When Ag3Zn2Ga3 in P-1 is calculated with r²SCAN (remark: metallic, and in good metals electrons carry most of the heat), the bulk-to-shear modulus ratio is 4.38, the longitudinal wave velocity is 3.31 km s⁻¹, the transverse speed of sound is 1.39 km s⁻¹, the average acoustic velocity is 1.57 km s⁻¹, the Debye temp. is 183 K and the κ_min is 0.52 W/m-K.
When phosphorus nitride imide in P212121 is calculated with r²SCAN, the bulk modulus is 67 GPa.